DFT results

## YMg2Cu4 in I4/mmm
DFT-r2SCAN results
interband ε2 (3 eV): 11
interband ε2 (5 eV): 4.4

## La6Sb3As2Se in C2/m, no. 12
r2SCAN+rVV10 results
states at the Fermi level per eV per atom of its element (La 5d): 0.33
states at the Fermi level per eV per atom of its element (La 4f): 0.043
states at the Fermi level per eV per atom of its element (Sb 5s): 0.001
states at the Fermi level per eV per atom of its element (Sb 5p): 0.067
states at the Fermi level per eV per atom of its element (As 4s): 0.001
states at the Fermi level per eV per atom of its element (As 4p): 0.052